{"compound": "rhombohedral ZrHfCN", "space_group": "R3m, rhombohedral", "method": "GGA-PBEsol", "density of states within about 0.2 eV of the Fermi level [states/eV per atom]": 0.238, "mean Fermi velocity [10⁵ m/s]": 8.498}